Computed values

amorphous InGaZnO4 of low density (5.53 g/cm³), Ga atom (with a share of the trapped electrons; neighbours O at 1.87, 1.88 and 1.92 Å; nearest metal Ga at 2.40 Å; 4.55 Å from the defect) at an O vacancy holding one H (charge -1; as H on metal; the missing O was bonded to 1 In and 2 Ga; nearest metals Ga at 1.6 Å, In at 2.1 Å, Ga at 2.5 Å, Zn at 3.4 Å and In at 3.5 Å); r2SCAN ΔSCF (remark: not checked against measurements; a learned potential made the glass; metals trap two of the electrons, and in HSE06 such forms are almost never as stable as charge +1; includes a lasting rearrangement of the glass; without the cell's charged background, about 0.2 eV higher per unit of positive charge); core-electron binding energy shift ΔCEBE of Ga 2p from the Ga mean in the defect-free film -0.37 eV
non-crystalline Ga2O3, Ga atom (with a share of the trapped electrons; neighbours O at 1.86, 1.94, 1.94 and 2.12 Å; nearest metal Ga at 2.54 Å; 1.7 Å from the defect) at an O vacancy (charge 0; the missing O was bonded to 3 Ga; nearest metals Ga at 1.5 Å, Ga at 1.7 Å, Ga at 2.0 Å, Ga at 2.8 Å and Ga at 3.1 Å); HSE06 ΔSCF on r2SCAN geometries (remark: not checked against measurements; a learned potential made the glass); core-electron binding energy shift ΔCEBE of Ga 2p from the Ga mean in the defect-free film -0.15 eV